Calculated properties

## CaF2(111), ligand transfer F* + HCl → Cl* + HF, which hands Cl to a top Ca atom (originally bonded to 7 F), 1.52 nm² cell
r²SCAN+rVV10 results
q_Bader(Ca, reacting atom) at the TS: 1.70 e
q_Bader(F, reacting atom) at the TS: -0.79 e
q_Bader(H, reacting atom) at the TS: 0.65 e
q_Bader(Cl, reacting atom) at the TS: -0.73 e